Computed values

Within PBE, Al6Cd4O12S [No. 217] is found to have a ΔHf of -2.34 eV atom⁻¹.
GeGa2Te4 [No. 166] was studied in LDA, where its ΔHf equals -0.16 eV atom⁻¹.
GdGa3O6 [Cm] was studied in MACE-MPA-0 (machine-learned potential), where its ΔHf equals -2.34 eV atom⁻¹.
Within PBEsol, Ti2N2O [Cmc21] is found to have a ΔHf of -1.87 eV atom⁻¹.
Co7Ca2P4 [No. 31] was studied in PBE, where its ΔHf equals -0.69 eV atom⁻¹.
Pd3Au [I4/mmm] was studied in PET-OMat-S (machine-learned potential), where its ΔHf equals -0.06 eV atom⁻¹.
ZnCd2MgSe4 [No. 82] was studied in PBE, where its ΔHf equals -0.80 eV atom⁻¹.
Within PBE, SiSn [Pm-3m] is found to have a ΔHf of 0.48 eV atom⁻¹.
Within WC, CsRbSnCl6 [F-43m] (remark: doubtful: it includes the strain energy of another functional's geometry) is found to have a ΔHf of -1.55 eV atom⁻¹.
Al6PAs4Sb [No. 146] was studied in PET-OMAD-S (machine-learned potential), where its ΔHf equals -0.38 eV atom⁻¹.
Within PET-OMAD-S (machine-learned potential), Ga2In2As3Sb [No. 38] is found to have a ΔHf of -0.18 eV atom⁻¹.
Within PBEsol, Ni3Zr2Ba2O8 [No. 139] is found to have a ΔHf of -1.92 eV atom⁻¹.
Nb5HfN6 [No. 162] was studied in MACE-MPA-0 (machine-learned potential), where its ΔHf equals -1.07 eV atom⁻¹.
Co2BeGe [No. 225] was studied in PBE (remark: doubtful: it includes the strain energy of another functional's geometry), where its ΔHf equals -0.23 eV atom⁻¹.
Within LDA, CoMoSi [No. 216] is found to have a ΔHf of -0.30 eV atom⁻¹.
Within r²SCAN, Sr4GeBr4 [No. 215] (remark: doubtful: it includes the strain energy of another functional's geometry) is found to have a ΔHf of -1.71 eV atom⁻¹.